{"compound": "monoclinic (P21/c) Hf0.5Zr0.5O2 with Ce on 6.25% of the cation sites", "system": "clamped to the polar phase's (001) plane at +2% biaxial strain, in its own lowest orientation, one quasi-random Hf15Zr15Ce2O64 cell", "method": "HSE06 on r²SCAN+rVV10 geometries", "remark": "not checked against measurements", "energy relative to the polar Pca21 film [meV per formula unit]": -86.1}
{"compound": "OSG (SiCOH) with two methyl groups per three Si atoms (modeled as Si27C18O45H54)", "system": "reaction Si-O + CH3OH → Si-OCH3 + H-O of one molecule with one Si-O bond, final state, one representative site with initial d(Si–O) = 1.62 Å and ∠Si–O–Si = 139°, attacked Si neighbors 4 O, leaving O neighbors 2 Si", "method": "r²SCAN+rVV10", "remark": "the glass is a bond-switching model", "distance from the attacked Si to the leaving O [Å]": 3.59, "distance from the attacked Si to the molecule's O [Å]": 1.63, "distance from the molecule's O to the transferred H [Å]": 1.72, "distance from the leaving O to the transferred H [Å]": 0.98}
{"compound": "indium gallium zinc oxide (ZnInGaO4)", "space_group": "R3m", "system": "erbium-for-indium substitution, using elemental reference phases for the atomic chemical potentials", "method": "rev-vdW-DF2 with HSE06 band edges", "remark": "the guest's 4f shell is frozen; not checked against measurements", "formation energy with Fermi level in mid gap [eV]": -4.53, "most stable charge with Fermi level in mid gap [e]": 0.00}
{"compound": "a-SiO2 slab with 4.1 surface OH per nm²", "system": "tricarbonyl(trimethylenemethane)ruthenium adsorbed, 1.45 nm² supercell", "method": "transition-state theory on r²SCAN+rVV10", "remark": "not checked against measurements; one patch of a glass that a learned potential made; the reference surface relaxed to a lower form; the slab has a lower form", "Arrhenius activation energy of molecular desorption (250 °C) [eV]": 0.74, "log10 of the prefactor of molecular desorption in s⁻¹ (250 °C)": 17.6, "log10 of the rate constant of molecular desorption in s⁻¹ (150 °C)": 8.8, "log10 of the rate constant of molecular desorption in s⁻¹ (250 °C)": 10.5, "log10 of the rate constant of molecular desorption in s⁻¹ (350 °C)": 11.6, "log10 of the rate constant of molecular desorption in s⁻¹ (450 °C)": 12.4}
{"compound": "thermal atomic layer deposition of CoSi on the Co/Si-terminated (100) surface of CoSi by sequential exposure to Co(acac)3, SiCl4 and H2", "system": "doses: 10 Pa for 2 s then 100 Pa for 10 s then 100 Pa for 10 s, with 5 s purges, acac: acetylacetonate", "method": "a mean-field microkinetic model on r²SCAN+rVV10//rev-vdW-DF2 (worse than guessing on published processes)", "remark": "this model missed its lab check; the model has no sink for the precursor's carbon, so any that stays limits growth; some by-products' volatility is assumed; the slab's lower magnetic state isn't used; no growth of CoSi; that may be false, as this functional puts deposition too far uphill; not yet steady", "net Co growth per cycle (200 °C) [atoms/nm²]": 0.00, "net Si growth per cycle (200 °C) [atoms/nm²]": 0.00}
{"compound": "methylated silica glass (SiCOH) with three Si atoms per methyl group (simulation cell Si30C10O55H30)", "system": "one CO molecule, most stable location in one simulation box, center-to-nearest-atom distance in undisturbed glass: 2.58 Å, shortest contact: C···H 2.69 Å", "method": "rev-vdW-DF2 on r²SCAN+rVV10 geometries", "remark": "not checked against measurements; the glass is a bond-switching model", "solution energy (from the free gas, negative if bound) [eV]": -0.21}
{"compound": "amorphous multicomponent oxide with In, Ga and Zn cations in a mole ratio of 2:1:2", "system": "hydroxyl's H at interstitial H (charge +1)", "method": "DFT-r2SCAN", "remark": "such values missed their lab check, which had only other elements; a learned potential made the glass; some sites aren't minima in HSE06; some sites include a lasting rearrangement of the glass", "size of the quadrupole coupling C_Q of ²H (mean over 14 sites) [MHz]": 0.229, "size of the quadrupole coupling C_Q of ²H (lowest of 14 sites) [MHz]": 0.149, "size of the quadrupole coupling C_Q of ²H (highest of 14 sites) [MHz]": 0.299, "scatter (1σ) of the size of the quadrupole coupling C_Q of ²H (over 14 sites) [MHz]": 0.040, "size of the quadrupole coupling C_Q of ²H (mean over the 3 sites where its O is bonded to 2 In and 1 Zn) [MHz]": 0.205, "size of the quadrupole coupling C_Q of ²H (mean over the 3 sites where its O is bonded to 1 In and 1 Zn) [MHz]": 0.231}
{"compound": "silicon (Si)", "system": "interstitial gold, overall spin moment 1 μB when the defect charge is 0, 0 μB when it is -1, metastable arrangement when it is -1", "method": "DFT-HSE06", "remark": "one charge is never the lowest (negative U); such energies were too low in their lab check", "vertical emission energy if radiative (hole capture at charge -1) [eV]": 1.13}
{"compound": "ordered Hf0.5Zr0.5O2", "space_group": "Pc", "system": "migration of the lithium interstitial, an ordered alloy, path: the lowest for long-range travel along one line, charge +1", "method": "DFT-HSE06", "remark": "not checked against measurements", "migration barrier [eV]": 1.20}
{"compound": "clean (010)-oriented α-MoO3 slab", "system": "ligand transfer O* + SOCl2 → O-SOCl* + Cl*, which hands Cl to a top Mo atom (originally bonded to 6 O), 1.29 nm² surface cell", "method": "r²SCAN+rVV10", "remark": "not checked against measurements; the slab may be too thin", "adsorption energy before reaction (negative if bound) [eV]": -0.29, "reaction energy (from the separated reactants to the product) [eV]": 1.19}
{"compound": "AlMe3 adsorbed on fluorinated monoclinic HfO2(-111), with 18.3 F per nm²", "system": "not dissociated, surface concentration 0.76E14 cm-2", "method": "r²SCAN+rVV10", "remark": "partly dissociated, with a bond stretched by over 18%; the surface is metastable, as it has a lower form; at best metastable, as a reacted form is lower in r2SCAN+rVV10; a bond of the surface opens", "shortest bond from adsorbate C to surface Hf [Å]": 2.31, "shortest bond from adsorbate Al to surface F [Å]": 1.82, "largest change in Al-C bond length on adsorption [Å]": 0.444}
{"compound": "ligand substitution in water ([Ag(H2O)4]⁺ + C2O4²⁻ ⇄ [Ag(C2O4)(H2O)2]⁻ + 2 H2O)", "system": "ligand, in any protonation state: oxalate", "method": "r²SCAN-D4/SMD//B3LYP-D4 with 12 explicit outer waters", "remark": "the same calculation in ωB97M-V/SMD missed its lab check; the method's mean absolute error on like measurements is 1.9 log units", "log10 of the binding constant at 25 °C": -1.2}
{"compound": "zinc-blende boron phosphide", "system": "interstitial magnesium, using elemental reference phases for the atomic chemical potentials", "method": "r²SCAN with HSE06 band edges", "remark": "a lower state may be missing; not checked against measurements", "formation energy with Fermi level in mid gap [eV]": 5.17, "most stable charge with Fermi level in mid gap [e]": 2}
{"compound": "Al", "space_group": "Fm-3m", "system": "Pd on Al's site at the coherent twin boundary on (111)", "method": "r²SCAN (VASP)", "remark": "this method missed its lab check", "change in the fault energy per 1% of sites (estimated for a dilute random solution) [mJ/m²]": 3.5}
{"compound": "amorphous indium gallium oxide with an atomic In:Ga ratio of 1:2", "system": "O atom (bonded to 2 In and 1 Ga; 2.98 Å from the defect) at interstitial H (charge -1; as a hydroxyl; nearest metals Ga at 2.5 Å, In at 2.6 Å, Ga at 2.6 Å, In at 2.8 Å and Ga at 2.9 Å)", "method": "DFT-r2SCAN", "remark": "such values missed their lab check; a learned potential made the glass; metals trap two of the electrons, and in HSE06 such forms are almost never as stable as charge +1; includes a lasting rearrangement of the glass", "quadrupole coupling C_Q of ¹⁷O [MHz]": 4.88, "field-gradient asymmetry η": 0.45}
{"compound": "bare copper(111)", "system": "full inhibitor layer of 1-hexene (bound by BuCHCH2 → C6H11* + ½ H2), 2.7 molecules per nm² in a 1.48 nm² surface cell", "method": "r²SCAN+rVV10", "remark": "the full layer is unfavourable at 200 °C and 100 Pa", "work function [eV]": 3.57}
{"compound": "reaction cyclo[CH(SiH2)CHCHCHCH]* → cyclo[CH(SiH)CHCHCHCH]* + H* on Si-terminated TaSi2(10-12)", "method": "harmonic transition-state theory on rev-vdW-DF2", "remark": "this method missed its lab check on barriers", "log10 of the forward rate constant in s⁻¹ (200 °C)": 5.6, "log10 of the forward rate constant in s⁻¹ (300 °C)": 6.9, "log10 of the forward rate constant in s⁻¹ (400 °C)": 7.9, "log10 of the backward rate constant in s⁻¹ (300 °C, per site at unit coverages)": 6.8}
{"compound": "gas-phase reaction MoO2(OEt)2 → MoO2(OEt) + OEt", "method": "a collision-limit estimate on r²SCAN-D4//PBE0-D3(BJ)", "remark": "not checked against measurements", "log10 of an upper bound on the high-pressure rate constant in s⁻¹ (200 °C)": -23.7, "log10 of an upper bound on the high-pressure rate constant in s⁻¹ (300 °C)": -16.0, "log10 of an upper bound on the high-pressure rate constant in s⁻¹ (400 °C)": -10.6}
{"compound": "vapor-phase elimination of atomic H from SeH(NH2) to give Se(NH2)", "method": "r²SCAN-D4//ωB97X-D3(BJ)", "remark": "not checked against measurements", "bond dissociation energy at 0 K [eV]": 2.72}
{"compound": "gas-phase reaction S(NEtMe)2 → SH(NEtMe) + MeN=CHMe", "method": "ωB97M(2)//PBE0-D3(BJ)", "remark": "not checked against measurements", "reaction enthalpy at 298 K [kJ/mol]": 38.6}
{"compound": "beta-silicon nitride", "system": "nitrogen antisite on the silicon site, charge +2, Cs symmetry, local vibrational mode: the highest of 4", "method": "RPBE at r²SCAN's lattice", "harmonic wavenumber [cm-1]": 1184}
{"compound": "the gas-phase dissociative electron attachment e⁻ + SnMe(OH)2 → Sn(OH)2⁻ + CH3", "method": "CCSD(T)//ωB97X-D3(BJ)", "remark": "not checked against measurements", "thermochemical threshold energy at 0 K [eV]": 0.21}
{"compound": "polar orthorhombic (Pca21) Hf0.5Zr0.5O2 with Er on 6.25% of the cation sites and compensating vacancies on 1.56% of the O sites", "system": "(111) film, 0% biaxial strain, one Hf15Zr15Er2O63 SQS", "method": "HSE06 on r²SCAN+rVV10 geometries", "remark": "not checked against measurements; 4f levels left out", "calculated band gap (counting any defect levels) [eV]": 4.90}
{"compound": "amorphous multicomponent oxide with In, Ga and Zn cations in a mole ratio of 4:2:3", "system": "In atom (with a share of the trapped electrons; neighbours O at 2.17, 2.21 and 2.27 Å; nearest metal In at 2.89 Å; 3.73 Å from the defect) at interstitial H (charge -1; as a hydroxyl; nearest metals Zn at 2.4 Å, Zn at 2.4 Å, Ga at 2.5 Å, Zn at 2.6 Å and Ga at 2.8 Å)", "method": "DFT-r2SCAN", "remark": "such values missed their lab check, which had only other elements; a learned potential made the glass; it may ionize in a larger cell; metals trap two of the electrons, and in HSE06 such forms are almost never as stable as charge +1", "quadrupole coupling C_Q of ¹¹⁵In [MHz]": 308, "field-gradient asymmetry η": 0.57}